First-principles data

According to PBE, the (11-20) surface plane of CoNiSi₄ [R-3m] (3.8 Å film) has a mean NN distance of 2.302 angstrom, an extent of the slab's atomic coordinates along the surface normal of 2.106 angstrom and a shortest nearest-neighbor distance of 2.288 angstrom.

According to PBEsol, the (100) surface plane of MgSc₂V₂Cd [Cmmm] (5.7 Å film) has an average DOS within approximately ±0.2 eV of the Fermi level of 1.115 states/eV per atom.

According to r²SCAN, Ti₂Ta₂NbVC₆ [Amm2] has a ρ_calc of 8.833 g/cm^3, a mean NN distance of 2.143 angstrom, a unit-cell parameter a of 4.388 angstrom, a unit cell dimension b of 4.389 angstrom, a cell parameter along the c axis of 13.15 angstrom and an average distance d_avg from Nb to the 6 nearest atoms of 2.198 angstrom.

At the PET-OMat-S (machine-learned potential) level, the (001) surface plane of Zr₃CN₂ [I4/mmm] (7.0 Å film) shows a surface energy γ of 1.02 J/m².

At the r²SCAN level, MoAs [P63/mmc] shows a unit-cell parameter a of 3.349 angstrom and a cell parameter along the c axis of 13.31 angstrom.

At the PBEsol level, niobium on the hafnium site (Nb_Hf) (next to 2 N and 4 O) in Hf₃N₂O₃ [Cmcm] (1 in 12) shows a net spin magnetisation per cell of 1 μ_B and a largest local magnetic moment (spin contribution) of 0.390 μ_B.

According to rSCAN, the (11-20) surface plane of CuGaTe₂ (copper gallium telluride) [R-3m] (6.0 Å film) has an average DOS within approximately ±0.2 eV of the Fermi level of 0.669 states/eV per atom.

At the LDA (VWN) level, a sheet of 2H-WS2 [P63/mmc] (1 layer) shows an electron effective mass of 0.31 mₑ.

According to PBEsol, the (11-20) surface plane of GaAlNP [P3m1] (7.0 Å film) has an electron affinity χ of 4.08 eV.

At the PBEsol level, Fe2CoNiB2 [Cm] shows a formation energy per atom of -0.32 eV atom⁻¹.

At the GW (G0W0 from PBE) level, AlN [F-43m] shows a calculated E_g of 4.78 eV. Experimentally, it has a band gap of 5.34 eV (zinc blende, indirect).

At the PBEsol level, HfZrSiGeO8 [I-4m2] shows an electron effective mass of 1.39 mₑ.

At the PBE level, Hf₂S (dihafnium sulfide) [P6₃/mmc] (remark: doubtful) shows an average DOS within approximately ±0.4 eV of the Fermi level of 0.427 states/eV per atom.

At the PW91 level, MgCo2O4 [Cmcm] (remark: doubtful: it includes the strain energy of another functional's geometry) shows a formation energy per atom of -1.50 eV atom⁻¹.

At the revTPSS level, CdHgZn₂Se₂S₂ [Pm] (remark: doubtful: it includes the strain energy of another functional's geometry) shows a formation energy per atom of -0.46 eV atom⁻¹.

At the PBE level, Hf₂Ti₂NbC₃N₂ [Imm2] shows an average DOS within approximately ±0.4 eV of the Fermi level of 0.314 states/eV per atom.

According to optB86b-vdW, the (001) surface plane of orthorhombic calcium bromide (4.3 Å film) has an electron affinity χ of 2.73 eV.

According to PBE, a neutral gallium vacancy defect (Vac_Ga) in Hf₅Ga₃ [P6₃/mcm] (32-atom cell) has an average DOS within approximately ±0.4 eV of the Fermi level of 0.831 states/eV per atom.

According to r²SCAN, a sheet of HfZrSSe₂Te has an ionization energy of 5.33 eV.

According to r²SCAN, a neutral nitrogen vacancy defect (Vac_N) (site 1 of 4) in Zn₂SnGeN₄ [Pc] (32-atom cell, from the pure elements) (remark: doubtful: it includes the strain energy of another functional's geometry) has an E_f of 2.40 eV.

At the PBEsol level, CdHgZn₃S₅ [R3m] shows a bulk elastic modulus of 69 GPa.

According to SevenNet-l3i5 (machine-learned potential), orthorhombic tridymite (silica) [C222₁] has a formation energy per atom of -2.80 eV atom⁻¹. As measured, SiO2 (alpha quartz, P3121) has a formation enthalpy of -910.94 kJ/mol.

At the PBE level, the (0001) surface of hexagonal LaCl3 [P63/m] (4.3 Å film) (remark: doubtful: it includes the strain energy of another functional's geometry) shows a surface energy γ of 0.11 J/m².

According to HSE06@PBE, the (001) surface of rock-salt CaSe [Fm-3m] (14.7 Å film) has an ionization energy of 5.35 eV.